Compound & Space group & Case & Theory & Result \\
\hline
Pd$_2$Al & Pnma, #62 & (100) surface, 10.8 Å film & v2-sregTM & electronic DOS in a window of about ±0.2 eV centered on the Fermi energy 0.412 states/eV per atom \\
Si$_8$Ge$_3$C$_3$Sn$_2$ & Pm, #6 & - & SCAN+rVV10 & electronic DOS in a window of about ±0.4 eV centered on the Fermi energy 0.104 states/eV per atom \\